triclinic Ge₂SnSiO₈ (space group No. 2) was studied in AM05 (remark: doubtful: it includes the strain energy of another functional's geometry), where its mixing enthalpy with respect to P21/c GeSiO₄ and P21/c GeSnO₄ equals 36.71 meV atom⁻¹.